{"compound": "Na3Ni5O10Br2", "space_group": "P1", "method": "r²SCAN+rVV10", "density [g/cm³]": 3.93, "cohesive energy [eV/atom]": 4.18}
{"compound": "KZnP", "space_group": "P63/mmc", "method": "G0W0 from HSE06", "least direct gap by G0W0 from HSE06 [eV]": 2.05, "excess of the least direct gap over the band gap by G0W0 from HSE06 [eV]": 0.00}
{"compound": "CaMg2Pt", "space_group": "Cmcm", "method": "r2SCAN meta-GGA", "bulk modulus [GPa]": 53}
{"compound": "Mg5Be3B12", "space_group": "R-3m", "method": "DFT (PBE)", "volume [Å³/atom]": 9.2}
{"compound": "LuMg3", "space_group": "R3m", "method": "r2SCAN meta-GGA", "net magnetic moment [μB/atom]": 0.00}
{"compound": "Na4Cu4Se3S", "space_group": "P4mm", "method": "DD-r²SCANH with spin-orbit coupling", "excess of the least direct gap over the band gap by DD-r2SCANH [eV]": 0.00}
{"compound": "caesium magnesium phosphate (CsMgPO4)", "space_group": "P21/c", "method": "G0W0 with the Bethe-Salpeter equation (from r²SCAN)", "theoretical optical gap by G0W0 and the Bethe-Salpeter equation [eV]": 7.14, "energy of the lowest direct exciton by G0W0 and the Bethe-Salpeter equation [eV]": 7.21, "theoretical binding energy of the exciton that the optical gap counts [eV]": 1.00}
{"compound": "wolframite-type MnMoO4", "space_group": "P2/c", "method": "r2SCAN meta-GGA", "density [g/cm³]": 5.32, "energy above competing phases [meV/atom]": -58, "cohesive energy [eV/atom]": 5.53, "measured": "MnMoO4 (α, C2/m): density 4.05 g/cm³ (297 K, pycnometry)"}